DFT results

ωB97M-V//r2SCAN+rVV10 predicts that the reaction O-Hf(NEt2)3* + H2O + H2O → O-Hf(NEt2)2(OH)* + HNEt2 + H2O (co-reactant's ligand exchange; following O-H* + Hf(NEt2)4 → O-Hf(NEt2)3* + HNEt2; the grafted Hf is bonded to one O and one OH of the surface) on SiO₂(101) surface (α-cristobalite) bearing 4.9 OH/nm² as single silanols (surface supercell of 1.63 nm²) (remark: r2SCAN+rVV10 missed its lab check on barriers; a barrierless path may exist; a higher saddle may lie on the way; a lower path may exist; other bonds change too) has a reverse barrier (from the adsorbed products) of 1.56 eV and an overall barrier (largest rise from any state to a later one, desorption included) of 0.61 eV.
rev-vdW-DF2 gives the loss of one F atom from adsorbed AlCl₂F to the Al/Ni-terminated NiAl(110) surface, leaving AlCl₂* and F* a Al-F distance in the transition state (breaking bond) of 3.00 Å, a magnitude of the transition state's imaginary frequency (rigid slab) of 57 cm-1, a net Bader charge on the adsorbate in the transition state of -0.56 e and a zero-point correction to the forward barrier of -0.02 eV.
harmonic transition-state theory on RPBE//rev-vdW-DF2 predicts that BN_ads → B_ads + N_ads on Al₃Ta(110), Al-terminated has a log10 of the forward rate constant in s⁻¹ (200 °C) of -7.7, a log10 of the forward rate constant in s⁻¹ (300 °C) of -4.1, a log10 of the forward rate constant in s⁻¹ (400 °C) of -1.5 and a log10 of the backward rate constant in s⁻¹ (300 °C, per site at unit coverages) of 9.4.
binary-encounter-Bethe (BEB) theory on Hartree-Fock orbitals with an ωB97M-V threshold gives gaseous SnF2 (name: tin difluoride) (remark: not checked against measurements) an electron-impact ionization rate coefficient (Maxwellian electrons, kT = 2 eV) of 6.1e-17 m³/s, an electron-impact ionization rate coefficient (Maxwellian electrons, kT = 3 eV) of 6e-16 m³/s, an electron-impact ionization rate coefficient (Maxwellian electrons, kT = 5 eV) of 4.7e-15 m³/s and an electron-impact ionization rate coefficient (Maxwellian electrons, kT = 10 eV) of 2.9e-14 m³/s.
PBE0-D3(BJ)//ωB97X-D3(BJ) gives gas-phase negative ion formation via e⁻ + TaF₄Cl → TaF₃Cl + F⁻ (remark: not checked against measurements) a thermochemical threshold energy at 0 K of 2.55 eV.
HSE06 ΔSCF on r2SCAN+rVV10 geometries predicts that a C atom (in C4H10Al; bonded to 3 H and C; C-C 1.54 Å) of reacted AlEt3 (split into C4H10Al (on O) and C2H5 (on Ga)) on bare amorphous InGaZnO4 (coverage 0.86 per nm²) (remark: not checked against measurements; one small patch, and a learned potential made the glass; other products may be lower) has a core-level C 1s binding-energy shift (relative to C bonded to 3 H and C in gaseous AlEt3) of -0.03 eV.
HSE06 on r2SCAN+rVV10 geometries predicts that rutile TiO₂ with 1 Ti replaced by Y and 1 O by F in a supercell of 16 formula units (space group Cm, lowest-energy configuration sampled, fully relaxed at zero pressure) (remark: not checked against measurements; the rutile cell can't hold a distortion that may lower it) has a calculated band gap of 3.5 eV.
r2SCAN+rVV10 gives silicon-alloyed rutile TiO₂ containing 4 Si in place of Ti per 8 formula units (one special quasirandom structure, stress-free, monoclinic Cm, axes of the ideal rutile cell ordered a ≤ b) (remark: not checked against measurements; undoped rutile TiO2 comes out much too soft; includes local shifts around the defects) a mean polar displacement of Ti along a of 0.050 Å, a mean polar displacement of Ti along b of 0.050 Å and a mean polar displacement of Ti along c of 0.003 Å.
r2SCAN gives cubic gallium arsenide in F4̄3m (fully relaxed (111)[112̄] shear deformation) a volume change (at 1.4% shear strain) of 0.0 %, a volume change (at 3.5% shear strain) of 0.0 %, a volume change (at 7% shear strain) of -0.1 %, a volume change (at 10.5% shear strain) of -0.2 %, a volume change (at 14% shear strain) of -0.3 % and a volume change (at 17.5% shear strain) of -0.5 %.
r2SCAN gives a vacancy on the N sublattice (V_N) in beta-silicon nitride (charge -1, on the N site with 3 Si at 1.73 to 1.74 Å, atom: Si with 3 N at 1.73 to 1.80 Å, 1.7 Å from the defect) (remark: the vacancy's electrons may be shared out unevenly) a Bader charge of Si (ground state) of 1.94 e and a change in the Bader charge of Si (from the perfect crystal) of -1.14 e.
ωB97X-D3(BJ) gives gaseous ZrClI (name: chloroiodozirconium) a zero-point energy of 0.041 eV.
RPBE + transition-state theory with r2SCAN vibrations predicts that W5Si3 in I4/mcm (0.2 at.% excess Si) (remark: the same calculation in r2SCAN missed its lab check on diffusion in compounds; leaves out a mechanism that could be faster; a lower path may exist) has a Arrhenius activation energy at 300 °C of the net-transport (not tracer) diffusivity of W (in the basal plane) of 4.23 eV, a log10 of the net-transport (not tracer) diffusivity of W in cm²/s at 100 °C (in the basal plane) of -58.7, a log10 of the net-transport (not tracer) diffusivity of W in cm²/s at 300 °C (in the basal plane) of -38.7 and a log10 of the net-transport (not tracer) diffusivity of W in cm²/s at 400 °C (in the basal plane) of -33.2.
B3LYP-D4/C-PCM with 12 explicit outer waters predicts that [In(C₂H₃O₂)₂(H₂O)₄]⁺(aq) (octahedral, singlet, ligand bound by 2 carboxyl O; ligand, in any protonation state: acetate) has a mean bond length from In to the ligand's carboxyl O of 2.175 Å, a mean bond length from In to water of 2.204 Å, a number of hydrogen bonds donated to the outer waters of 6 and a number of hydrogen bonds accepted from the outer waters of 4.
transition-state theory on r2SCAN+rVV10 predicts that (benzene)(1,3-cyclohexadiene)ruthenium adsorbed on a full inhibitor layer of acetic acid (bound by AcOH → C2H3O2* + ½ H2; 5.6 per nm²), less one molecule per cell, on bare TiN(100) (1.78 nm² cell) (remark: not checked against measurements; its electronic state is in doubt; with estimated vibrations) has a Arrhenius activation energy of molecular desorption (250 °C) of 1.01 eV, a log10 of the prefactor of molecular desorption in s⁻¹ (250 °C) of 17.9, a log10 of the rate constant of molecular desorption in s⁻¹ (150 °C) of 5.8, a log10 of the rate constant of molecular desorption in s⁻¹ (250 °C) of 8.2 and a log10 of the rate constant of molecular desorption in s⁻¹ (350 °C) of 9.7.
ωB97M-V/SMD//B3LYP-D4 gives the aqueous cleavage of the Si-C bond of Si(OH)2F-CH3 (a cluster model of a low-k organosilicate) by HF2⁻ (3 further explicit waters, etchant at 1 mol/L, direct path with no adduct) (remark: this method missed its lab check) a gas-phase electronic part of the Gibbs energy barrier at 25 °C of 44.5 kJ/mol, a continuum solvation part of the Gibbs energy barrier at 25 °C of 35.4 kJ/mol, a zero-point part of the Gibbs energy barrier at 25 °C of 7.9 kJ/mol, a thermal enthalpy part of the Gibbs energy barrier at 25 °C of -1.7 kJ/mol and an entropic (-TΔS) part of the Gibbs energy barrier at 25 °C of 56.7 kJ/mol.
ωB97X-D3(BJ) predicts that gaseous IrF3(OH)⁻ (triplet, anion of: trifluoro(hydroxo)iridium) has a zero-point energy of 0.529 eV, a lowest harmonic wavenumber of 135 cm-1 and a highest harmonic wavenumber of 3812 cm-1.
r2SCAN gives a Zn atom (bonded to 4 O; 3.61 Å from the defect) at an O vacancy holding one H (charge -1; as H on metal; the missing O was bonded to 1 In and 3 Zn; nearest metals Zn at 1.6 Å, Zn at 1.8 Å, In at 2.0 Å, Zn at 2.1 Å and Zn at 3.5 Å) in In-Ga-Zn oxide (amorphous, 1:1:4 metal atomic ratio) (remark: such values missed their lab check; a learned potential made the glass; it may ionize in a larger cell; metals trap two of the electrons, and in HSE06 such forms are almost never as stable as charge +1) a quadrupole coupling C_Q of ⁶⁷Zn of -32.1 MHz and a field-gradient asymmetry η of 0.85.
RPBE-D3//r2SCAN+rVV10 predicts that SiMe(NMe2)3 adsorbed on hydroxylated α-Al2O3(0001), with 15.3 bridging OH per nm² (coverage 0.73 per nm², intact) (remark: not checked against measurements) has an adsorption energy (negative if bound) of -0.87 eV.
transition-state theory on r2SCAN+rVV10 predicts that the reaction [C5H6O2]H* + HfCl4 → [C5H6O2]HfCl3* + HCl at a full inhibitor layer of acetylacetone (enol) (bound by Hacac → C5H7O2* + ½ H2; 2.4 per nm²) on clean Pt(111) (lateral cell area 1.67 nm², under 10 Pa of gas) (remark: not checked against measurements; with estimated vibrations) has a Arrhenius activation energy of the reaction from the adsorbed state (250 °C) of 0.78 eV, a log10 of the prefactor of the reaction from the adsorbed state in s⁻¹ (250 °C) of 13.1, a log10 of the rate constant of the reaction from the adsorbed state in s⁻¹ (250 °C) of 5.6 and a log10 of the reaction probability per collision (250 °C) of -0.7.
r2SCAN ΔSCF on r2SCAN+rVV10 geometries gives an S atom (in C2H5S; bonded to C, and to 2 Zn of the surface) of the adsorbed product of the step OH* + EtSH → SEt* + H2O on hydroxylated (0001) slab of wurtzite ZnO (bridging OH: 5.6 nm⁻²) (θ = 0.92 nm⁻²) (remark: not checked against measurements; the slab has an unscreened polarization field; the product may have lower forms) a core-level S 2p3/2 binding-energy shift (relative to S bonded to H and C in gaseous EtSH) of -3.77 eV, an initial-state part of the S 2p3/2 shift (relative to S bonded to H and C in gaseous EtSH) of -1.42 eV and a final-state (screening) part of the S 2p3/2 shift (relative to S bonded to H and C in gaseous EtSH) of -2.35 eV.
HSE06 at r2SCAN's lattice predicts that a defect pair of the C self-interstitial and interstitial O (Cᵢ–Oᵢ) in 4H-silicon carbide (4H polytype, charge +2, Cs symmetry, local vibrational mode: the 2nd highest of 6 found about its light atoms) (remark: further local modes may be missing) has a harmonic wavenumber of 1122 cm-1.
LAK on r2SCAN geometries predicts that a Ga atom (neighbours O at 1.82, 1.83 and 1.90 Å; H at 2.20 Å; nearest metal Zn at 2.74 Å; 1.72 Å from the defect) with the most spin in its sphere at an O vacancy holding one H (charge 0; as H on metal; the missing O was bonded to 1 In, 2 Ga and 1 Zn; nearest metals Ga at 1.7 Å, In at 1.8 Å, Ga at 2.1 Å, Zn at 2.6 Å and Zn at 3.6 Å) in In-Ga-Zn oxide (amorphous, 1:2:1 metal atomic ratio) (remark: a learned potential made the glass; this form is never the stable one in HSE06) has a net s spin on the atom (in its PAW sphere) of 0.072 electrons, a net p spin on the atom (in its PAW sphere) of 0.098 electrons and a net d spin on the atom (in its PAW sphere) of 0.013 electrons.
B2GP-PLYP-D3(BJ)//ωB97X-D3(BJ) predicts that the fragmentation of an isolated SiH₂(OH) molecule into SiH₂⁻ and OH upon electron attachment (remark: not checked against measurements) has a thermochemical threshold energy at 0 K of 3.28 eV.
r2SCAN gives a Ga atom (bonded to 6 O; 3.95 Å from the defect) at an O vacancy holding two H (charge 0; as two H on metals; the missing O was bonded to 1 In, 1 Ga and 2 Zn; nearest metals In at 1.9 Å, Ga at 2.0 Å, Zn at 2.1 Å, Zn at 2.2 Å and Zn at 3.6 Å) in In-Ga-Zn oxide (amorphous, 2:1:1 metal atomic ratio) (remark: not checked against measurements; a learned potential made the glass; with the core hole its sign may differ) an initial-state Ga 1s binding-energy shift (relative to its element's mean in the defect-free film) of -0.04 eV and an initial-state Ga 1s binding-energy shift (relative to the same atom without the defect) of -0.10 eV.